transition-state theory on optB88-vdW//r2SCAN+rVV10 gives the reaction N-H* + Ru(tmm)(CO)3 → N-Ru(CO)3(tmm·H)* (Ru(tmm)(CO)3 = tricarbonyl(trimethylenemethane)ruthenium) on β-Si<sub>3</sub>N<sub>4</sub>(0001) surface terminated with 6.0 Si-H and 6.0 NH groups per nm² (1.50 nm² cell, gas at 10 Pa) (remark: r2SCAN+rVV10 missed its lab check on sticking probabilities; with estimated vibrations) a log10 of the forward rate constant from the adsorbed state (s⁻¹) at 250 °C of -15.8.
transition-state theory on r2SCAN+rVV10 gives TiI4 adsorbed on a full inhibitor layer of butanethiol (bound by BuSH → C4H9S* + ½ H2; 5.7 per nm²) on clean Ru(0001) (1.57 nm² cell) (remark: not checked against measurements; with estimated vibrations) an Arrhenius parameter E<sub>a</sub> of molecular desorption at 400 °C of 0.69 eV, a log10(ν<sub>des</sub> / s⁻¹) for desorption of the intact molecule at 400 °C of 17.4, a log10(k<sub>des</sub>/s⁻¹) for molecular desorption at 250 °C of 10.7, a log10(k<sub>des</sub>/s⁻¹) for molecular desorption at 400 °C of 12.2 and a log10(k<sub>des</sub>/s⁻¹) for molecular desorption at 550 °C of 13.1.
transition-state theory on rev-vdW-DF2//r2SCAN+rVV10 predicts that HfCl4 adsorbed on a full inhibitor layer of (dimethylamino)trimethylsilane (bound by SiMe3(NMe2) → SiMe3(NMe2)*; 0.9 per nm²) on a-Al<sub>2</sub>O<sub>3</sub> with 7.2 F/nm² (1.11 nm² cell, gas at 10 Pa) (remark: not checked against measurements; one patch of a glass that a learned potential made; the slab has a lower form; with estimated vibrations) has a log10 of the fractional coverage of physisorbed or chemisorbed intact molecules in equilibrium with the gas at 250 °C, not counting reactions of -3.1.
r2SCAN+rVV10 gives the reaction [C4H9S]* + LaCp3 → C5H5* + [C4H9S]La(C5H5)2* (LaCp3 = tris(cyclopentadienyl)lanthanum) at a full inhibitor layer of butanethiol (bound by BuSH + OH* → C4H9S* + H2O; 3.3 per nm²) on amorphous HfO<sub>2</sub> surface bearing 6.7 OH groups per nm² (1.19 nm² cell) (remark: not checked against measurements; one patch of a glass that a learned potential made) a reaction energy between isolated reactants and isolated products of 1.70 eV.